| compound | space group | case | functional | remark | result |
|---|---|---|---|---|---|
| alpha-quartz SiO2 | - | carbon–sulfur complex (C_Si–S_O), charge -1, spin 1/2, about C1 symmetry, nucleus: O with 1 C at 1.36 Å and 1 Si at 1.62 Å, 1.36 Å from the atom with the most spin | HSE06 | a lower, rearranged state exists | net p spin on the atom (in its PAW sphere) 0.070 electrons |
| a-In–Ga–Zn–O with cation ratio In:Ga:Zn = 2:3:1 | - | O atom (bonded to 2 In, 1 Ga and 1 Zn at 1.93 to 2.21 Å), quenched, defect-free, sample ID 5 | r2SCAN | such values missed their lab check; a learned potential made the glass | quadrupole coupling C_Q of ¹⁷O -2.12 MHz; field-gradient asymmetry η 0.78 |
| a-In–Ga–Zn–O with cation ratio In:Ga:Zn = 1:3:6 | - | nearest metal to an H on metal at an O vacancy holding one H (charge +1) | LAK ΔSCF on r2SCAN geometries | not checked against measurements; a learned potential made the glass; without the cell's charged background, about 0.2 eV higher per unit of positive charge; some sites include a lasting rearrangement of the glass | core-level Ga 2p binding-energy shift (relative to its element's mean in the defect-free film, mean over 13 sites where that is Ga) 0.18 eV; core-level Ga 2p binding-energy shift (relative to its element's mean in the defect-free film, lowest of 13 sites where that is Ga) -0.20 eV; core-level Ga 2p binding-energy shift (relative to its element's mean in the defect-free film, highest of 13 sites where that is Ga) 0.56 eV; core-level Zn 2p binding-energy shift (relative to its element's mean in the defect-free film, mean over 9 sites where that is Zn) 0.43 eV; core-level Zn 2p binding-energy shift (relative to its element's mean in the defect-free film, lowest of 9 sites where that is Zn) 0.10 eV; core-level Zn 2p binding-energy shift (relative to its element's mean in the defect-free film, highest of 9 sites where that is Zn) 0.68 eV |
| amorphous InGaZnO4 surface model (OH coverage = 6.9 nm⁻²) | - | band of the O-H stretch of OH bonded to Ga (one mode per cell) at the reacting site before the step O-H* + AlMe3 → O-AlMe2* + CH4, cell covering 1.2 square nanometres | rev-vdW-DF2 | such values missed their lab check in r2SCAN+rVV10; one small patch, and a learned potential made the glass | harmonic wavenumber 3670 cm-1 |
| non-crystalline Ga-Zn oxide of metal composition Ga:Zn = 1:2 | - | O atom (bonded to 1 Ga and 3 Zn; 2.99 Å from the defect) at an O vacancy holding one H (charge +1; as H on metal; the missing O was bonded to 1 Ga and 3 Zn; nearest metals Ga at 1.7 Å, Zn at 2.2 Å, Zn at 2.3 Å, Zn at 2.6 Å and Zn at 3.4 Å) | r2SCAN | such values missed their lab check; a learned potential made the glass | quadrupole coupling C_Q of ¹⁷O -3.86 MHz; field-gradient asymmetry η 0.50 |
| α-Al2O3 | - | carbon–gallium complex (C_Al–Ga_Al), charge state +2, C1 symmetry | HSE06 at r2SCAN's lattice | - | mean distance from C to 3 O neighbours (for the defect's C) 1.291 Å |
| reaction Ru(cymene)(tmm)* → Ru(cyclo[C(C(CH3)2)CHCHC(CH3)CHCH])(tmm)* + H* on Ru(0001) precovered with 7.5 CO per nm² | - | 1.59 nm² cell, cymene: p-cymene, tmm: trimethylenemethane | harmonic transition-state theory on r2SCAN+rVV10//rev-vdW-DF2 | the same calculation in rev-vdW-DF2 missed its lab check on clean surfaces' barriers; the barrier may be far too high, as the path may not begin at the reactant's lowest pose; may be too fast, as any rise to the separated fragments isn't counted | log10 of the forward rate constant in s⁻¹ (200 °C) 5.6; log10 of the forward rate constant in s⁻¹ (300 °C) 6.8; log10 of the forward rate constant in s⁻¹ (400 °C) 7.7 |
| nitrided SiO2/4H-SiC (polar faces) | - | interstitial H (charge -1; 3.1 Å into the amorphous SiO2 from the interface at the Si face (0001) of 4H-SiC; nearest its centre are H at 0.0 Å, Si at 1.5 Å and O at 2.2 Å) in a stack | PBEsol on HSE06 geometries | atoms' shifts narrowly missed their lab check; one small model of the interface | initial-state O 1s binding-energy shift caused by the defect (one atom 2.7 Å from the defect's centre) -0.72 eV; initial-state Si 2p binding-energy shift caused by the defect (one atom 2.9 Å from the defect's centre) -0.49 eV; initial-state O 1s binding-energy shift caused by the defect (one atom 3.0 Å from the defect's centre) -0.53 eV; initial-state O 1s binding-energy shift caused by the defect (one atom 3.2 Å from the defect's centre) -0.43 eV; initial-state Si 2p binding-energy shift caused by the defect (one atom 3.3 Å from the defect's centre) -0.87 eV; initial-state N 1s binding-energy shift caused by the defect (one atom 3.4 Å from the defect's centre) -1.15 eV |
| monoclinic HfO2 | P2_1/c, #14 | titanium–nitrogen complex (Ti_Hf–N_i), M_tot = 0 μ_B at q = +3, M_tot = 1 μ_B at q = +2, metastable state at q = +3 | r2SCAN | such values missed their lab check | emission width at 0 K (electron capture at charge +3) 0.58 eV |
| Ga7AlAs8 | F-43m, #216 | interstitial molybdenum atom, ordered phase of the alloy | r2SCAN with HSE06 band edges | a lower state may be missing | zero phonon line (hole capture at charge 0) 0.78 eV |
| w-AlN | - | technetium substituting for aluminum, charge +2, spin 1, about C3v symmetry, nucleus: Tc with 4 N at 1.89 to 1.94 Å, part of the defect and with the most spin | DD-PBE0 on HSE06 geometries | not checked against measurements | quadrupole coupling eQVzz/h of ⁹⁹Tc -1.13 MHz |
| coherently strained Al0.25Ga0.75N on GaN(0001) | - | Ga atom (bonded to 3 N at 1.97 to 2.10 Å and 1 Ga at 2.67 Å; 1.8 Å from the defect's centre; 6.4 Å into the GaN from the interface at the Ga face (0001) of GaN) at an N vacancy (charge -1; 6.2 Å into the GaN from the interface at the N face (000-1) of GaN) in a stack | HSE06 | one small model of the interface; the alloy is an ordered stand-in | intrinsic-atomic-orbital (IAO) charge of Ga (ground state) 0.55 e |